First-principles data

r2SCAN meta-GGA predicts that an O atom (bonded to 2 In and 1 Zn; 1.98 Å from the defect) at an O vacancy holding two H (charge +2; as one H on metal and a hydroxyl; the missing O was bonded to 4 In; nearest metals In at 2.3 Å, In at 2.3 Å, In at 2.3 Å, In at 2.6 Å and Ga at 3.6 Å) in low-density amorphous InGaZnO$_{4}$ (5.53 g/cm³) (remark: not checked against measurements; a learned potential made the glass; without the cell's charged background, about 0.2 eV higher per unit of positive charge; with the core hole its sign may differ) has an initial-state ΔBE(O 1s) vs. the O mean in the defect-free film of 0.14 eV and an initial-state O 1s core-level shift (CLS) from the same atom's binding energy in the pristine structure of 0.54 eV.